Calculated properties

Compound & Symmetry & Case & Functional & Remark & Substitution energy [eV] \\
\hline
cubic NaLaOsH6 & #216 & point defect Ca_Na, 1 in 8 & r²SCAN & - & -0.08 \\
InSiTe3 & P-31m & Be substituting for Te, 1 in 18 & r²SCAN+D3(BJ) & - & 2.70 \\
y-yttrium disilicate & - & point defect Cd_Y, 1 in 8 & HSE06 & doubtful: it includes the strain energy of another functional's geometry & 9.85 \\
orthorhombic RuRh2NiAl4 & #38 & point defect Co_Ni, 1 in 4 & PET-OMat-S (machine-learned potential) & - & 0.08 \\
monoclinic Bi8Se3 & #12 & point defect Cl_Se (6-fold site), 1 in 9 & r²SCAN+D3(BJ) & doubtful & -0.22 \\
trigonal TiSnS2Se2 & #156 & point defect Sb_Se (site 3 of 4), 1 in 16 & PET-OMat-S+D3(BJ) (machine-learned potential) & - & 1.16 \\
Sc3RhPt3 & R-3 & Au substituting for Rh (14-fold site), 1 in 4 & r²SCAN & - & -0.14 \\
C15 TiCo2 & #227 & point defect Ca_Ti, 1 in 8 & SevenNet-0 (machine-learned potential) & - & 2.09 \\
monoclinic ordered CdSe0.4Te0.6 & #8 & point defect Sb_Se, 1 in 6 & r²SCAN+SOC & doubtful: it includes the strain energy of another functional's geometry & 2.09 \\
tetragonal Pt5InGe & #123 & point defect Ir_Pt (12-fold site), 1 in 20 & SOGGA & doubtful: it includes the strain energy of another functional's geometry & 1.19 \\
MgPd3O6 & Cmmm & Cu substituting for Pd (6-fold site), 1 in 12 & HSE06 & doubtful: it includes the strain energy of another functional's geometry & 1.29 \\
tetragonal LaZnAl & #129 & point defect In_Al, 1 in 8 & r²SCAN & - & 0.07 \\
NiAs-type ScTe & P63/mmc & Nb substituting for Sc, 1 in 24 & PBEsol & - & 2.25 \\
trigonal ordered Mg0.125Zn0.875S0.875Se0.125 & #156 & point defect Br_S (site 6 of 7), 1 in 21 & vdW-DF3-opt1 & doubtful: it includes the strain energy of another functional's geometry & 1.82 \\
orthorhombic RuCo2Ni3Al6 & #25 & point defect Mn_Ni (next to 8 Al, 5 Ni and 1 Ru), 1 in 6 & HSE06 & doubtful: it includes the strain energy of another functional's geometry & 1.25 \\
trigonal AlTaC2 & #156 & point defect Ga_Al, 1 in 9 & OFR2 & doubtful: it includes the strain energy of another functional's geometry & 1.46 \\
L12 VPd3 & - & point defect K_V, 1 in 8 & r²SCAN & doubtful & 1.99 \\
tetragonal Mg2BeRh5B2 & #127 & point defect C_B, 1 in 8 & optPBE-vdW & - & 1.68 \\
beta-molybdenum diboride & - & point defect Se_B (site 1 of 2), 1 in 16 & OFR2 & doubtful: it includes the strain energy of another functional's geometry & 3.26 \\
monoclinic Ca5Ga2N4 & #14 & point defect Sc_Ca (site 3 of 3), 1 in 20 & r²SCAN & - & -1.86 \\
monoclinic Pb3Sn2S3Te2 & #8 & point defect P_S (next to 5 Pb and 1 Sn), 1 in 9 & r²SCAN & doubtful & 1.55 \\
monoclinic RaS2 & #15 & point defect O_S, 1 in 16 & r²SCAN & - & -0.37 \\
wurtz-stannite Ag2CdSiS4 & - & point defect Sn_Si, 1 in 4 & PBEsol & - & 1.05 \\
ilmenite CdSnO3 & R-3 & Zn substituting for Cd, 1 in 8 & PBEsol & - & -0.23 \\
tetragonal Li2CuAsS4 & #121 & point defect Cl_S, 1 in 20 & vdW-DF2 & doubtful: it includes the strain energy of another functional's geometry & -0.98 \\
monoclinic Sn5O6 & #14 & point defect N_O (site 2 of 3), 1 in 24 & SevenNet-0 (machine-learned potential) & doubtful: it includes the strain energy of another functional's geometry & 3.70 \\
orthorhombic ordered Ga0.4Al0.6N & #44 & point defect Sn_Al (site 2 of 2), 1 in 15 & BEEF-vdW & doubtful: it includes the strain energy of another functional's geometry & 5.30 \\
rhombohedral GST124 & #160 & point defect In_Sb (site 2 of 2), 1 in 8 & optB88-vdW & doubtful: it includes the strain energy of another functional's geometry & -0.37 \\
tetragonal ordered Mg0.25Cd0.25Hg0.5Te & #121 & point defect Ga_Hg, 1 in 8 & r²SCAN & - & 0.28 \\
orthorhombic AuCuZn2 & #59 & point defect Mn_Cu, 1 in 8 & vdW-DF-C09 & doubtful: it includes the strain energy of another functional's geometry & 0.58 \\
cubic Rb2LaOsO6 & #225 & point defect Zr_La, 1 in 4 & BEEF-vdW & - & 0.34 \\
ZrRh3B & Pm-3m & Cu substituting for Rh, 1 in 24 & PBEsol & - & 2.08 \\